Computed values

an extra Co atom in amorphous Al3O3N, charge 0, mean over cells by r2SCAN meta-GGA (remark: a learned potential made the glass) => Bader charge of Co (at the start of migration) -0.07 e, net spin moment (at the start of migration) 1 μB, distance from Co to its nearest atom (at the start of migration) 1.89 Å, strain energy of the glass (at the start of migration) 2.25 eV